Simulation summary

With mTASK, we obtain for ordered RbCl0.8I0.2 in C2/m a calculated lowest direct bandgap of 8.527 eV. With DFT-PBEsol, we obtain for the (100) facet of NaAlI4 (sodium tetraiodoaluminate) in I-4 (10.7 Å film) a calculated lowest direct bandgap of 3.819 eV. With DFT-HSE06, we obtain for the (010) facet of NaSnF2Br in P21/m (8.1 Å film) a calculated lowest direct bandgap of 4.261 eV. Calculations on the (100) facet of ScAgSe2 in P212121 (4.0 Å film) with HISS+SOC yield a calculated lowest direct bandgap of 3.289 eV. Calculations on the (11-20) facet of KIrS2 in R3m (12.9 Å film) with DFT-HSE06 yield a calculated lowest direct bandgap of 1.311 eV. With HISS, we obtain for the (100) facet of GaAl4PSb4 in Imm2 (8.5 Å film) a calculated lowest direct bandgap of 1.737 eV. Calculations on CdSn4Se5 in I4/m with HISS yield a calculated lowest direct bandgap of 0.632 eV. With DFT-PBEsol, we obtain for the (110) surface of CaLaCuTe3 in P21/m (7.7 Å film) a calculated lowest direct bandgap of 1.183 eV. Calculations on the (11-20) surface of MgCd2STe2 in P3m1 (11.0 Å film) with DFT-HSE06 yield a calculated lowest direct bandgap of 2.318 eV. Calculations on the (0001) facet of RbMo3Se3 in P63/m (4.5 Å film) with DFT-HSE06 yield a calculated lowest direct bandgap of 0.694 eV. With HSE06+D3, we obtain for SnTeS4 in C2/m a calculated lowest direct bandgap of 1.679 eV. With HSE06+D3, we obtain for a two-dimensional structure of SrS2O6 (strontium dithionate) in R3 (4 layers) (remark: doubtful: the cells may differ in a second way, such as a distortion that only some of them made, so their differences needn't come from the stated change) a calculated lowest direct bandgap of 7.133 eV.